Simulation summary

CsSr2AsCl2 (P-6m2), +0.75% shear strain between [0001] and [1-100] by PBEsol → lowest zone-centre optic mode frequency (negative when imaginary) 33.87 cm-1
hexagonal-diamond Ge (P6_3/mmc), +1.5% biaxial strain in the (0001) plane, other dimensions held by PBE → lowest zone-centre optic mode frequency (negative when imaginary) 53.29 cm-1
2H-MoTe2, -1% uniaxial strain along [11-20] by r2SCAN+rVV10 → lowest zone-centre optic mode frequency (negative when imaginary) 23.58 cm-1
NaInS2 (R-3m) by PBE (remark: doubtful) → lowest zone-centre optic mode frequency (negative when imaginary) 146.4 cm-1
CrCdTe2 (R3m) by PET-OMat-S (machine-learned potential) → lowest zone-centre optic mode frequency (negative when imaginary) 31.38 cm-1
Cd2Hg2SeTe3 (Pm) by SevenNet-0 (machine-learned potential) → lowest zone-centre optic mode frequency (negative when imaginary) 12.40 cm-1
zinc-blende AlP, +1.6% biaxial strain in the (001) plane, other dimensions held by r2SCAN → lowest zone-centre optic mode frequency (negative when imaginary) 422.7 cm-1
CuInW2O8 (P2) by SevenNet-0 (machine-learned potential) → lowest zone-centre optic mode frequency (negative when imaginary) 63.25 cm-1
In2SbBi (R3m) by PBEsol+D3 → lowest zone-centre optic mode frequency (negative when imaginary) 25.06 cm-1
V2CN (P4/mmm), -2.4% biaxial strain in the (110) plane by GFN1-xTB (tight binding) → lowest zone-centre optic mode frequency (negative when imaginary) 123.5 cm-1
antiperovskite Ca3SnO (Pm-3m), +6.75% shear strain between [001] and [110] by r2SCAN → lowest zone-centre optic mode frequency (negative when imaginary) 93.26 cm-1
gamma-InSe by PET-OMAD-S+D3(BJ) (machine-learned potential) → lowest zone-centre optic mode frequency (negative when imaginary) 30.57 cm-1
InBiSTe2, sheet by PBEsol → lowest zone-centre optic mode frequency (negative when imaginary) 21.33 cm-1
Hg2SSe (P3m1), on the lattice of Cd2SSe by PBEsol → lowest zone-centre optic mode frequency (negative when imaginary) 17.95 cm-1
LiFeP (P4/nmm), +3% uniaxial strain along [001], other dimensions held by r2SCAN → lowest zone-centre optic mode frequency (negative when imaginary) 237.5 cm-1
NbSiP (P4/nmm) by PET-OMat-S (machine-learned potential) → lowest zone-centre optic mode frequency (negative when imaginary) 142.7 cm-1
PbCo2ZrO6 (P4/mmm) by SevenNet-0 (machine-learned potential) → lowest zone-centre optic mode frequency (negative when imaginary) -222.1 cm-1
TaWMoN3 (P-6m2) by PET-OMAD-S (machine-learned potential) → lowest zone-centre optic mode frequency (negative when imaginary) 55.65 cm-1
Ga4As3P (P-43m), on the lattice of In4As3P by PET-OMat-S+D3(BJ) (machine-learned potential) → lowest zone-centre optic mode frequency (negative when imaginary) 81.34 cm-1
Ga4Sb3P (P-43m), on the lattice of In4Sb3P by PET-OMAD-S (machine-learned potential) → lowest zone-centre optic mode frequency (negative when imaginary) 69.03 cm-1
Sr2CP2Cl2 (C2/m), -3% biaxial strain in the (001) plane by PET-OMat-S+D3(BJ) (machine-learned potential) → lowest zone-centre optic mode frequency (negative when imaginary) 47.74 cm-1
rutile FeF2 (P42/mnm), +1% uniaxial strain along [001] by PBEsol → lowest zone-centre optic mode frequency (negative when imaginary) 63.70 cm-1
CaBe2As2 (P-3m1), -2% uniaxial strain along [0001] by PET-OMAD-S+D3(BJ) (machine-learned potential) → lowest zone-centre optic mode frequency (negative when imaginary) 99.84 cm-1
HgMgS2 (P3m1) by PBE → lowest zone-centre optic mode frequency (negative when imaginary) 48.01 cm-1